{"compound": "monoclinic K3SnTe3", "space_group": "P21/c, #14", "method": "r²SCAN+rVV10", "energy separation between the two highest valence bands [eV]": 0.14}
{"compound": "monoclinic Pr(OH)2Cl", "space_group": "P21/m, #11", "method": "r2SCAN", "energy separation between the two highest valence bands [eV]": 0.07}
{"compound": "monoclinic CH6N2OS", "space_group": "P21/c, #14", "method": "r²SCAN+rVV10", "energy separation between the two highest valence bands [eV]": 0.00}
{"compound": "K8As2Te", "space_group": "Immm", "method": "r²SCAN+rVV10", "energy separation between the two highest valence bands [eV]": 0.00}
{"compound": "triclinic SrC2O4·H2O", "space_group": "P-1, #2", "method": "r2SCAN", "energy separation between the two highest valence bands [eV]": 0.00}
{"compound": "monoclinic Rb2KLaBr6", "space_group": "P21/c, #14", "method": "r²SCAN+rVV10", "energy separation between the two highest valence bands [eV]": 0.00}
{"compound": "rhombohedral Fr4HgAs2", "space_group": "R-3m, #166", "method": "r²SCAN+rVV10", "energy separation between the two highest valence bands [eV]": 0.32}
{"compound": "monoclinic Cs2TlYCl6", "space_group": "P21/c, #14", "method": "r²SCAN+rVV10", "energy separation between the two highest valence bands [eV]": 0.00}
{"compound": "cubic In3AlF6", "space_group": "Fm-3m, #225", "method": "r2SCAN", "energy separation between the two highest valence bands [eV]": 1.52}
{"compound": "orthorhombic Sr2PbTe3", "space_group": "Immm, #71", "method": "r²SCAN+rVV10", "energy separation between the two highest valence bands [eV]": 0.13}
{"compound": "tetragonal Li2AuPS4", "space_group": "I-4, #82", "method": "r2SCAN", "energy separation between the two highest valence bands [eV]": 0.11}
{"compound": "cubic PtGeS", "space_group": "P213, #198", "method": "r2SCAN", "energy separation between the two highest valence bands [eV]": 0.14}